Simulation summary

Within HSE06, the complex formed by a substitutional Ta impurity at the Hf site and a substitutional Y impurity at the Hf site (TaHf–YHf) in hafnia (Pca2₁, No. 29) (remark: shallow levels aren't counted) is found to have a q_max (most positive stable charge) of 1 e.